Calculated properties

Calculations on CuSi2P3 (#44) (biaxially strained by -3% in the (100) plane) with r2SCAN yield a maximum first-shell Cu–neighbour separation r_max of 2.224 Å and a perpendicular strain ε_⊥ along the (100) normal of 2.142 %.
With HSE06, we obtain for KLiCu2Br4 (I222) (+0.5% uniaxial strain along [010]) a maximum first-shell Cu–neighbour separation r_max of 2.674 Å.